DFT results

Crystal; Space group; Case; Functional; Result
Bi2GaSe4; R-3m; -; r2SCAN+rVV10; cell volume per atom 26.4 A^3/atom
La5PdSe4(001) slab; I4/mmm; -; BEEF-vdW, on RPBE's structures; "BEEF-vdW oxygen adsorption energy E_ads -1.58 eV; CO adsorption energy (BEEF-vdW) -0.58 eV; BEEF-vdW adsorption energy of O relative to that of CO -0.99 eV"
Fe2Co2Al; I4/mmm; -; r²SCAN; magnetic moment per atom 1.63 Bohr magnetons per atom
Nb3GaN; Cmcm; neutral N vacancy defect; r2SCANh; M_tot(with vacancy) − M_tot(pristine) 0.00 μ_B
Ga2AlAsTe3; Cm; -; HSE; calculated VBM–CBM gap 0.84 eV
Mn3As; Cmcm; -; r²SCAN; cell volume per atom 14.2 A^3/atom
Ag16Mg8Ge7SiO32(112) slab; I-4; -; r²SCAN; surface energy 0.94 J/m²
Ta11WSi24; C2; -; r²SCAN; "density 9.18 g/cm³; decomposition energy ΔEd (compound minus competing phases) 8 meV atom⁻¹; cohesive energy of the solid 6.20 eV/atom; density of states at the Fermi level 0.33 per eV per atom"
ZnSbBr; Cmcm; -; rev-vdW-DF2; "sliding barrier ΔE_slide 5.60 meV/Å^2; sliding barrier ΔE_slide (larger value if there are two inequivalent gaps) 5.60 meV/Å^2"
LiMg3VO5; Cm; -; r2SCAN+U+rVV10; cell volume per atom 9.1 A^3/atom
SrMg2Cu9; P63/mmc; -; r²SCAN; magnetic moment per atom 0.00 Bohr magnetons per atom
Zr2Te(10-10) slab; P63/mmc; -; r²SCAN; surface energy 1.22 J/m²